First-principles data

r2SCAN on HSE06 geometries predicts that Ga at the Si position adjacent to a H interstitial defect in 4H-SiC (4H polytype, charge -1, spin 1/2, on the quasi-cubic site of Si, about Cs symmetry, nucleus: C with 3 Si at 1.85 to 1.87 Å, 1 Ga at 2.01 Å and 1 H at 2.07 Å, 2.07 Å from the atom with the most spin, mean of 2 alike) (remark: this charge is never the stable one; in a test radical the isotropic part was over 25% off the all-electron value) has an isotropic ¹³C hyperfine coupling constant of 32.8 MHz and an axial component b of the carbon-13 hyperfine tensor (A∥ = a + 2b) of 5.02 MHz.
hybrid DFT (HSE06) gives a substitutional Mg atom adjacent to a substitutional Sn atom in cubic diamond (C) (charge +1, spin 1/2, about Cs symmetry, nucleus: C with 3 C at 1.49 to 1.61 Å, 1 Mg at 1.85 Å and 1 Sn at 2.31 Å, 3.09 Å from the atom with the most spin) an isotropic ¹³C hyperfine coupling constant of -11.7 MHz, an axial component b of the carbon-13 hyperfine tensor (A∥ = a + 2b) of -1.63 MHz, a net spin within the atom's Voronoi cell of -0.013 electrons, a site-projected net spin of s character (PAW sphere) of -0.002 electrons and a p-orbital spin population in the atom's PAW sphere of -0.008 electrons.